We ran PBE+D4 on Al₂NP (space group P6̄m2) and found that its hole mass (harmonic mean over directions) is 1.194 m_e.
When cubic SrSnO3 (space group Pm-3m) is calculated with DFT (PBEsol) (remark: doubtful), the hole mass (harmonic mean over directions) is 0.972 m_e.
When Sr₂HfZrO₆ (space group P4/m) (same cell size and shape as Sr₂HfTiO₆) is calculated with DFT (PBEsol), the hole mass (harmonic mean over directions) is 1.190 m_e.
When HfSi₂O₆ (space group C222) (shear strain of +5.4% between the [100] and [010] directions) is calculated with DFT (LDA) (remark: doubtful), the hole mass (harmonic mean over directions) is 2.198 m_e.
We ran DFT (PBE) on Cd₂HfO₄ (space group Pbam) and found that its hole mass (harmonic mean over directions) is 1.128 m_e, its shear modulus (Hill average) is 42.49 GPa and its Young's modulus (Hill average) is 110.5 GPa.
When GdScO₃ (space group P3m1) is calculated with rSCAN, the hole mass (harmonic mean over directions) is 0.982 m_e and the largest spin moment on one atom is 6.747 μB.
We ran DFT (PBEsol) on α-quartz BeF₂ (space group P3₁21) (shear strain of +2.25% between the [112̄0] and [0001] directions) (remark: doubtful) and found that its hole mass (harmonic mean over directions) is 6.166 m_e.
We ran DFT (r2SCAN) on Hf₃ZrO₈ (space group P4̄m2) (+2% (100) biaxial strain) and found that its hole mass (harmonic mean over directions) is 1.285 m_e, its energy relative to the unstrained cell is 7.216 meV/atom and its mean in-plane stress, positive in tension is 5.219 GPa.
We ran DFT (LDA) on MgZn4O5 (space group I-4m2) and found that its hole mass (harmonic mean over directions) is 0.626 m_e.
When InGa5As6 (space group R3) (on the lattice of InGa5P6) is calculated with PBEsol+D3, the hole mass (harmonic mean over directions) is 0.165 m_e.
When W2MoS5Se (space group Cm) (-1% uniaxial strain along [010]) is calculated with DFT (PBE), the hole mass (harmonic mean over directions) is 0.688 m_e.
When MgCdZn2S4 (space group P3m1) (+1.5% uniaxial strain along [11-20]) is calculated with DFT (PBE), the hole mass (harmonic mean over directions) is 0.527 m_e, the energy relative to the unstrained cell is 0.937 meV/atom and the uniaxial stress, positive in tension is 0.928 GPa.